Calculated properties

- β-Si3N4(0001) surface terminated with 6.0 NH2 and 6.0 NH per nm², band of the symmetric N-H stretch of weakly hydrogen-bonded NH2 bonded to Hf and Si (the higher in wavenumber of 2 such; one mode per cell) at the reacting site before the step N-HfCl(NH2)2* + NH3 → N-Hf(NH2)3* + HCl (earlier: HfCl4 binds at N-H and loses Cl as HCl, then NH3 replaces the grafted group's Cl with NH2, releasing HCl (twice)), simulation cell of 1.5 nm²: PBEsol (remark: such values missed their lab check in r2SCAN+rVV10) harmonic vibrational wavenumber ν̃ 3399 cm^-1